CCHCHCHCHCC + O → CCCHCHCHCC + OH reaction with all species adsorbed on Mo(110)
functional: rev-vdW-DF2
remark: this method missed its lab check
activation barrier with respect to the separately adsorbed reactants: 2.00 eV

the reaction cyclo[C(C(CH2)(CH3))CHCHC(CH3)CHCH]* + O* → cyclo[C(C(CH2)2)CHCHC(CH3)CHCH]* + OH* on Ru(10-15)
functional: r2SCAN+rVV10//rev-vdW-DF2
remark: the same calculation in rev-vdW-DF2 missed its lab check
activation barrier with respect to the separately adsorbed reactants: 1.59 eV

reaction ScCl3* + AlH2* → AlH2Cl* + ScCl2* on the Al/Sc-terminated Al3Sc(111) surface
functional: RPBE//rev-vdW-DF2
remark: the saddle is only one stage's, and another may be higher; DFT didn't follow the whole path; the top lies below the separated reactants or products
activation barrier with respect to the separately adsorbed reactants: 0.71 eV

H2O + F → HF + OH reaction with all species adsorbed on Ir(111)
functional: rev-vdW-DF2
remark: this method missed its lab check; the saddle is only one stage's, and another may be higher; DFT didn't follow the whole path; the top lies below the separated reactants or products
activation barrier with respect to the separately adsorbed reactants: 0.30 eV

reaction Rh(CH2CHCHCH2)(Cp)* + O* → Rh(CH2CHCHCH2)* + cyclo[CH(O)CHCHCHCH]* on Rh(111)
functional: optB88-vdW//rev-vdW-DF2
remark: the same calculation in rev-vdW-DF2 missed its lab check; a lower path, on which other bonds change too, may exist; only an estimate, as no saddle converged
activation barrier with respect to the separately adsorbed reactants: 1.50 eV

AlCl + H → Al + HCl (all species adsorbed on Al-terminated Al3Ti(110))
functional: optB88-vdW//rev-vdW-DF2
remark: the same calculation in rev-vdW-DF2 missed its lab check
activation barrier with respect to the separately adsorbed reactants: 2.02 eV